HSE06 hybrid DFT predicts that Ag1 In2 Sr1 (space group R3m) has a V/N of 29 Å3/atom.
PET-OMat-S (machine-learned potential) gives Rh3 Sn2 Y1 (space group P6mm) a formation energy of -0.7 eV/atom.
DFT (PBEsol) predicts that InPS2Se2 (space group P1) has a V/N of 26 Å3/atom.
r2SCAN+rVV10 predicts that Ga4 Se1 Te5 (space group R-3m) has a V/N of 26 Å3/atom.
HSE06 hybrid DFT predicts that CaLiAs (space group I4/mmm) (remark: without LO-TO splitting) has a highest-frequency Γ mode without LO–TO splitting of 358 1/cm.
rSCAN predicts that C2 Ge1 Nb4 Zn1 (space group P-6m2) (at the lattice parameters of Nb₄AlGeC₂) has a D(E) averaged from about 0.2 eV below to about 0.2 eV above EF of 0.420 states/eV per atom.
r2SCAN meta-GGA gives rock-salt calcium monotelluride (space group Fm-3m) (biaxial ε∥ = +4.5%, (110) plane) a ρ of 4.013 g/cc, a mean NN distance of 3.227 angstrom, a shortest Te–neighbor distance in the first coordination shell of 3.227 angstrom, a distance from Te to its farthest first-shell neighbor of 3.338 angstrom and a lattice strain perpendicular to the (110) planes of -2.573 %. Experiment gives unstrained CaTe (B1, Fm-3m) a density of 4.33 g/cm³.
r2SCAN meta-GGA gives Al2 As5 In3 (space group I-4m2) a ρ of 4.918 g/cc, a mean NN distance of 2.554 angstrom, a unit-cell edge length a of 4.193 angstrom, a c lattice constant of 29.70 angstrom and an average of the 4 shortest interatomic distances from the As site of 2.571 angstrom.